DFT results

Task: estimate the r²SCAN+rVV10 with HSE06 band edges result for Sr on K's site in K8At5Br3 in R-3m (site 6c at 0 0 0.26, in the growth that favours it most).
Answer: formation energy at the VBM for charge state +1 -3.37 eV and formation energy at the VBM for charge state 0 0.49 eV

Q: What does r²SCAN+rVV10 with HSE06 band edges give for a substitutional As impurity at the Te site (As_Te) in BiSiTe3 in P-31m, trigonal (in the growth environment that most promotes this defect)?
A: The formation energy at the VBM for charge state 0 is 0.88 eV and the formation energy at the VBM for charge state -1 is 0.90 eV.

Task: estimate the r²SCAN with HSE06 band edges result for an Y vacancy defect (Vac_Y) in Y3ScO6 in R-3, rhombohedral (in the growth environment that most promotes this defect).
Answer: formation energy at the VBM for charge state +1 5.03 eV, formation energy at the VBM for charge state 0 6.11 eV, formation energy at the VBM for charge state -2 9.06 eV and formation energy at the VBM for charge state -3 11.13 eV

Task: estimate the r²SCAN with HSE06 band edges result for an In vacancy defect (Vac_In) in Cu2InAlSe4 in I-4, tetragonal (in the growth environment that most promotes this defect) (remark: further charges may be stable).
Answer: formation energy at the VBM for charge state 0 2.50 eV and formation energy at the VBM for charge state -3 4.33 eV